GaAlPSb (R3m), -2.25% (0001) biaxial strain by LDA (remark: doubtful: the average over energy may be far from the value at the Fermi level itself, and can even change the other way) => density of states within about 0.2 eV of the Fermi energy 0.045 states/eV per atom
FePtNi2 (P3m1) by MACE-MPA-0 (machine-learned potential) => atomic volume 13 Å³ per atom
GaYN2 (R3m) by WC => effective mass of electrons 0.15 m_e
Na2PO8Cl (P3) by PW91 (remark: doubtful: it includes the strain energy of another functional's geometry) => ΔH_f -1.0 eV per atom
hexagonal diamond Si (P63/mmc) by LDA => lowest zone-centre optic mode frequency (negative when imaginary) 99.33 cm⁻¹
In3AsSb2 (Imm2), at 1 GPa by PET-OMat-S (machine-learned potential) => lowest zone-centre optic mode frequency (negative when imaginary) 38.72 cm⁻¹
YAu (Pm-3m), on the lattice of YCu by PBE => density of states within about 0.2 eV of the Fermi energy 0.622 states/eV per atom, average v_F 6.151 10⁵ m/s
NbCoSi (P-62m) by LDA => atomic volume 13 Å³ per atom